* the aqueous reaction Br2 + Si(OH)3(SiH3) → SiBr(OH)3 + SiH3Br, undissociated molecules at 1 mol/L in pure water, no explicit solvent: ωB97M-V/SMD//B3LYP-D4 (remark: checked against only a few measurements) free energy of reaction ΔGr (T = 25 °C) -302.1 kJ/mol, electronic reaction energy ΔE -302.7 kJ/mol
* the aqueous reaction H2O + Al(OH)2(OAlF(OH)(H2O))(H2O) → AlF(OH)2(H2O) + Al(OH)3(H2O), undissociated molecules at 1 mol/L in pure water, no explicit solvent: ωB97M-V/C-PCM//B3LYP-D4 (remark: checked against only a few measurements) free energy of reaction ΔGr (T = 25 °C) 47.3 kJ/mol
* the aqueous reaction CH3C(O)OOH + Si(OH)2(SiH3)2 → CH3COOH + Si(OH)2(SiH3)(OSiH3), undissociated molecules at 1 mol/L in pure water, no explicit solvent: LC-ωPBE-D3(BJ)/SMD//B3LYP-D4 (remark: checked against only a few measurements) free energy of reaction ΔGr (T = 25 °C) -538.7 kJ/mol
* conversion of Si(OH)3(CH2CH3) and H2O to CH3(CH3) and Si(OH)4 in an aqueous medium, 1 M undissociated species in pure water, implicit solvent only: ωB97M-V/C-PCM//B3LYP-D4 (remark: checked against only a few measurements) free energy of reaction ΔGr (T = 25 °C) -113.2 kJ/mol
* conversion of HF and SiF(CH2SiH3)3 to SiH3(CH3) and SiF2(CH2SiH3)2 in an aqueous medium, 1 M undissociated species in pure water, implicit solvent only: ωB97M-V/C-PCM//B3LYP-D4 (remark: checked against only a few measurements) free energy of reaction ΔGr (T = 25 °C) -134.6 kJ/mol
* the aqueous reaction H2O + Si(OH)3(OSi(OH)(OSi(OH)3)2) → Si(OH)4 + Si(OH)3(OSi(OH)2(OSi(OH)3)), undissociated molecules at 1 mol/L in pure water, no explicit solvent: DLPNO-CCSD(T)/CBS//B3LYP-D4 plus ωB97M-V/SMD solvation (remark: checked against only a few measurements) free energy of reaction ΔGr (T = 25 °C) 18.1 kJ/mol
* the aqueous reaction H3PO4 + Sc(OH)2(OScF(OH)(H2O))(H2O) → ScF(OH)(OP(O)(OH)2)(H2O) + Sc(OH)3(H2O), undissociated molecules at 1 mol/L in pure water, no explicit solvent: DLPNO-CCSD(T)/CBS//B3LYP-D4 plus ωB97M-V/SMD solvation (remark: checked against only a few measurements) free energy of reaction ΔGr (T = 25 °C) -14.6 kJ/mol
* conversion of HF and SiH3(GeH3) to SiH2F(GeH3) and H2 in an aqueous medium, 1 M undissociated species in pure water, implicit solvent only: ωB97M-V/SMD//B3LYP-D4 (remark: checked against only a few measurements; the continuum hydrates HF too weakly) free energy of reaction ΔGr (T = 25 °C) -81.6 kJ/mol, electronic reaction energy ΔE -78.8 kJ/mol
* conversion of NH3 and GeH2(GeH3)2 to GeH4 and GeH2(NH2)(GeH3) in an aqueous medium, 1 M undissociated species in pure water, implicit solvent only: r2SCAN-D4/SMD//B3LYP-D4 (remark: checked against only a few measurements) free energy of reaction ΔGr (T = 25 °C) 39.5 kJ/mol
* reaction of Hf(OH)3(NHHf(OH)3) with H2O2 in water to yield Hf(OH)3(OOH) and Hf(OH)3(NH2), 1 M undissociated species in pure water, implicit solvent only: PBE0-D3(BJ)/SMD//B3LYP-D4 (remark: checked against only a few measurements) free energy of reaction ΔGr (T = 25 °C) -52.7 kJ/mol
* aqueous reaction Si(OH)2(OSiH3)(CH=CH2) + H2O → Si(OH)3(CH=CH2) + SiH3(OH), 1 M undissociated species in pure water, implicit solvent only: ωB97M-V/C-PCM//B3LYP-D4 (remark: checked against only a few measurements) free energy of reaction ΔGr (T = 25 °C) 6.1 kJ/mol
* conversion of HF and SiH2F(GeH3) to SiH2F2 and GeH4 in an aqueous medium, 1 M undissociated species in pure water, implicit solvent only: r2SCAN-D4/SMD//B3LYP-D4 (remark: checked against only a few measurements; the continuum hydrates HF too weakly) free energy of reaction ΔGr (T = 25 °C) -129.2 kJ/mol
* reaction of Zr(OH)3(OZrF(OH)2) with H2O2 in water to yield ZrF(OH)2(OOH) and Zr(OH)4, 1 M undissociated species in pure water, implicit solvent only: r2SCAN-D4/SMD//B3LYP-D4 (remark: checked against only a few measurements) free energy of reaction ΔGr (T = 25 °C) 1.4 kJ/mol
* the aqueous reaction H2O2 + Sn(OH)3(OIn(OH)2(H2O)) → In(OH)2(OOH)(H2O) + Sn(OH)4, undissociated molecules at 1 mol/L in pure water, no explicit solvent: DLPNO-CCSD(T)/CBS//B3LYP-D4 plus ωB97M-V/SMD solvation (remark: checked against only a few measurements) free energy of reaction ΔGr (T = 25 °C) 16.4 kJ/mol